DFT results

| formula | space group | system | method | remark | γ_surf [J/m2] |
|---|---|---|---|---|---|
| tetragonal Ni8U | #139 | (211) surface, NM calculation | DFT-r2SCAN | - | 2.1 |
| tetragonal Al5RhPa | #123 | (312) surface | DFT-r2SCAN | - | 1.8 |
| hexagonal CuCaSb | #194 | (10-12) surface | DFT-r2SCAN | - | 0.8 |
| cubic Mo2MgO4 | #227 | (211) surface | r2SCAN+U | may be polar | 1.9 |
| YAlN2 | Pmc21 | (110) surface | DFT-r2SCAN | - | 1.3 |
| tetragonal Al2BeS4 | #82 | (100) surface | DFT-r2SCAN | - | 0.7 |
| rhombohedral Sn4TlSe8 | #166 | (0001) surface | r2SCAN+rVV10 | - | 0.1 |
| ScAl2B6 | P6/mmm | (10-12) surface | DFT-r2SCAN | - | 2.0 |
| monoclinic Ga2Se5 | #12 | (001) surface | DFT-r2SCAN | - | 0.0 |
| orthorhombic NiMnAs | #62 | (210) surface | DFT-r2SCAN | - | 0.9 |
| monoclinic ordered CaGeAs1.5P0.5 | #5 | (101) surface | DFT-r2SCAN | perhaps lowered by a distortion | 0.6 |
| rhombohedral CoFe7 | #166 | (10-17) surface | DFT-r2SCAN | - | 2.7 |
| triclinic Fe13Ge2 | #2 | (212) surface | DFT-r2SCAN | - | 2.1 |
| monoclinic HgAg2SiSe2S2 | #5 | (110) surface | DFT-r2SCAN | - | 0.3 |
| orthorhombic VCa3N3 | #63 | (001) surface | DFT-r2SCAN | - | 0.9 |
| cubic Be15Cu8Ta6 | #225 | (311) surface | DFT-r2SCAN | - | 2.9 |
| monoclinic Ga2Ca3Ge4O14 | #5 | (110) surface | DFT-r2SCAN | - | 1.2 |
| orthorhombic Zr3N4 | - | (201) surface | r2SCAN+rVV10 | may be polar | 2.2 |
| Sr3CaN2Cl2 | Cm | (201) surface | DFT-r2SCAN | - | 0.5 |
| orthorhombic GaCdAgTe3 | #20 | (510) surface | r2SCAN+rVV10 | perhaps lowered by a distortion | 0.4 |
| Li2Cu3 | I4/mmm | (105) surface | DFT-r2SCAN | - | 1.1 |
| tetragonal BaLaCuO5B | #100 | (113) surface | DFT-r2SCAN | may be polar | 1.1 |
| orthorhombic Ga2SrO4 | #62 | (011) surface | DFT-r2SCAN | - | 1.1 |
| tetragonal Zn2RuSc | #139 | (112) surface | DFT-r2SCAN | - | 1.6 |
| rhombohedral Ni3C | - | (01-12) surface, NM calculation | DFT-PBEsol | - | 2.1 |
| tetragonal Cd5OS4 | #82 | (130) surface | DFT-r2SCAN | - | 0.6 |
| triclinic ZnZr6O | #2 | (1-11) surface | DFT-r2SCAN | - | 1.7 |
| tetragonal InAgTi4 | #123 | (102) surface | DFT-r2SCAN | - | 1.8 |
| La2CoMnO6 | C2/m | (112) surface | DFT-r2SCAN | - | 1.2 |
| Cd5Te4S | Imm2 | (110) surface | r2SCAN+rVV10 | - | 0.5 |
| monoclinic OsTi5 | #12 | (30-1) surface | DFT-r2SCAN | - | 2.3 |
| orthorhombic AlFe6B2 | #71 | (111) surface | DFT-r2SCAN | - | 2.1 |